Calculated properties

When Ca₄Ag₂Zn (R3̄m) is calculated with r2SCAN, the nearest neighbours (Ca–Ag) is 3.09 Å and the nearest neighbours (Ca–Zn) is 3.13 Å.
When Sc₃C₂Sb (P6₃/mmc) is calculated with r2SCAN, the mean interband ε2 from 800 to 2500 nm is 12.